DFT results

According to rMS-RPBEl, a neutral As-site vacancy (VAs) (site 1 of 2) in monoclinic In₃N₂As (Cm) (36 atoms per supercell, pure elements as reference) (remark: doubtful: it includes the strain energy of another functional's geometry) has a defect formation energy of 0.85 eV.
According to v2-sregTM, the (100) surface of Sc2Zn2Sn (P4/mbm) (13.6 Å film) has a work function of 3.60 eV.
At the DFT (PBEsol) level, a neutral Ti antisite on the vanadium site (Ti_{V}) in rhombohedral TiVO₃ (R32) (supercell of 40 atoms) shows a net spin moment of the cell of 1 μB and a largest spin moment on one atom of 1.413 μB.
At the BEEF-vdW level, Sb substituting for Ga (SbGa) in Ta₂GaC MAX phase (P6₃/mmc) (site fraction 1/8) shows a density of states within about 0.4 eV of the Fermi level of 0.393 states/eV per atom.